Calculated properties

At the DFT-r2SCAN level, AlB2-type ZrB2 (P6/mmm) shows a density ρ of 6.07 g/cc, a ΔE vs. competing phases of -279 meV atom⁻¹, a cohesive energy E_c of 7.09 eV per atom and a Fermi-level density of states of 0.09 per eV per atom. In the lab, it shows a density of 6.1 g/cm³ (theoretical density) and a cohesive energy of 484.15 kcal/mol, or 6.9983 eV per atom (derived from the formation enthalpy).